Simulation summary

Task: estimate the r²SCAN with independent particles and r²SCANh's gap, at 2000 nm result for chalcopyrite SnBeAs₂ (I4̄2d, tetragonal) (gap: own, wavelength: 2000, thickness: 500).
Answer: real part of the refractive index at 2000 nm (provided the direct gap exceeds the photon energy) 3.289 and Δn at 2000 nm (for hν < direct E_g) 0.145

Task: estimate the r²SCAN with independent particles and HSE06's gap, at 2000 nm result for Ga₂SiTe (Pna2₁, orthorhombic) (gap: HSE06, wavelength: 2000, thickness: 500).
Answer: real part of the refractive index at 2000 nm (provided the direct gap exceeds the photon energy) 3.389 and Δn at 2000 nm (for hν < direct E_g) 0.073